LDA on r²SCAN+rVV10 geometries gives a free-standing (112) film of 8 cation layers cut from tetragonal (P42/nmc) Hf0.5Zr0.5O2 (indexed on a 3.6 × 3.6 × 5.2 Å cell, Hf and Zr in alternate planes, with 1 × (O replaced by NH) on each face per 37 Å² cell) (remark: not checked against measurements; it may have no barrier to the lower form; rough, as the bare film leaves this phase; only metastable) a surface functionalization energy per O replaced by NH (from the bare film, reactant NH₃, byproduct H₂O, negative if downhill) of 1.257 eV.

one-shot HSE06 on r²SCAN+rVV10 orbitals and geometries gives a free-standing (100) film of 6 cation layers cut from polar orthorhombic (Pca21) HfO2 (polar axis c, with 2 × (O added as a peroxide) on each face per 25 Å² cell) (remark: not checked against measurements; the bare film is only metastable) a ΔE_rxn for bare film + O₂ → surface peroxide, per O added (negative if exothermic) of 0.558 eV and an ionization energy shift with respect to the bare film (referenced to the bulk band edge, average of both faces) of 1.09 eV.

LDA on r²SCAN+rVV10 geometries gives an unsupported 8-cation-layer (101) slab cleaved from ferroelectric o-ZrO₂ (Pca21) (polar axis along c, 1×2 cell, F⁻ adsorption on the positive face and F-for-O substitution on the negative face, 1 of each per 74 Å² cell) (remark: not checked against measurements; includes the effect of the field from its faces' net charge; the bare film is only metastable) a per-pair energy of placing charges on the bare film's surfaces by reaction with HF and elimination of H₂O (negative means energetically favourable) of -5.008 eV.